Simulation summary

Mo, thin film exposing the (001) face, about 8 Å thick
functional: DFT-PBEsol
cell parameter a: 3.130 Å
avg. NN distance r_NN: 2.635 Å
vertical height h between the lowest and highest atoms: 5.964 Å

TaB [Fm-3m], (001) surface, 18.4 Å film
functional: DFT-PBEsol
workfunction: 4.91 eV
experiment: TaB (Cmcm): work function 2.89 eV

Mn3Sn, thin film exposing the (0001) face, about 8 Å thick, with Fe for the outermost Mn
functional: DFT-PBEsol
avg. NN distance r_NN: 2.488 Å
vertical height h between the lowest and highest atoms: 6.770 Å
substituent–host nearest-neighbor distance in the film: 2.451 Å

MgCdZnS3 [P3m1], neutral H interstitial, 24-atom cell
functional: DFT-PBEsol
remark: doubtful: the moment doesn't fit the electron count, so bands are partly filled on this k-mesh
net μ_spin per cell: 0.666 μB
maximum atom-resolved spin moment: 0.140 μB